{"formula": "Al2Ga5Sb7", "sg": "R3m, rhombohedral", "case": "neutral Ga vacancy (site 4 of 5), 42-atom cell", "xc": "r²SCAN+rVV10", "largest spin moment on one atom [μB]": 0.135}
{"formula": "TiTl2FCl4", "sg": "P4/mmm, tetragonal", "xc": "r2SCAN", "largest spin moment on one atom [μB]": 0.740}